Calculations on Heusler TiRu2Al with DFT (PBEsol) yield a bulk modulus of 229 GPa.
In the lab, BaTiO3 (P4mm) shows a band gap of 3.3 eV (n-type). Calculations on orthorhombic perovskite barium titanate (+3% uniaxial strain along [010], other dimensions held) with PW91 yield a theoretical band gap of 2.31 eV.
In the lab, HfN (cubic, Fm-3m) at ambient pressure shows a = 4.526 Å. In the lab, HfN (fcc, Fm-3m) at ambient pressure shows a density of 13.94 g/cm³. Calculations on δ-hafnium nitride (at 6 GPa) with DFT (PBEsol) yield a lattice constant a of 4.467 Å, a density of 14.34 g/cm³, a mean distance to the nearest neighbour of 2.234 Å, a shortest distance from N to its first shell of neighbours of 2.234 Å, a longest distance from N to its first shell of neighbours of 2.234 Å and a change in volume of -1.981 %.
With optB88-vdW, we obtain for Ag3Sn intermetallic (Pm-3m, no. 221) a lowest optical phonon at the zone centre (negative if imaginary) of 87.01 cm⁻¹.
With DFT (PBE), we obtain for PtIrGeSi (Pmn21, no. 31) a formation energy of -0.57 eV per atom.
Calculations on ZrPbSi2O8 (Pmmm, no. 47) (at 2.5 GPa) with DFT (PBE) yield a volume of 11.0 Å³ per atom.
With DFT (PBEsol), we obtain for BaAuInAs2 (barium gold indium arsenide) (P3m1, no. 156) (-3% uniaxial strain along [0001]) (remark: without LO-TO splitting) a highest zone-center phonon frequency of 205 cm⁻¹.
With DFT (LDA), we obtain for Ga7AlN8 (Cm) (-1.5% uniaxial strain along [010], other dimensions held) a mean electron effective mass of 0.19 electron masses.
With rev-vdW-DF2, we obtain for Co4Al3Fe intermetallic (P4/mmm, no. 123) (remark: doubtful: it includes the strain energy of another functional's geometry) a formation energy of -0.45 eV per atom.
With r²SCAN+D3(BJ), we obtain for CaFCl (P4/nmm, no. 129) (+1.5% biaxial strain in the (001) plane) a mean electron effective mass of 0.64 electron masses.
Calculations on Si2GeN4 (P21/m, no. 11) (-1% uniaxial strain along [100]) with DFT (PBE) yield a hole mass (harmonic mean over directions) of 1.095 m_e.
Calculations on CrNiSe2 (chromium nickel selenide) (P-3m1, no. 164) with DFT (PBE) yield a net magnetic moment of 0.54 μB per atom.
In the lab, unstrained WO3 (P21/c) shows a smallest direct gap of 3.5 eV (direct optical gap, photoelectrochemical). Calculations on WO3 (P4/nmm) (-3% biaxial strain in the (001) plane) with DFT (LDA) yield a theoretical smallest direct gap of 0.507 eV.
Calculations on lithium sulfide (Pn-3m, no. 224) with r²SCAN+D3(BJ) yield a theoretical band gap of 3.39 eV.
With DFT (PBEsol), we obtain for bismuth thiophosphate (Cmcm, no. 63) a theoretical smallest direct gap of 1.219 eV.
With DFT (PBEsol), we obtain for Cu2ZnTiSe4 (copper zinc titanium selenide) (I-42m, no. 121) a mean electron effective mass of 1.11 electron masses.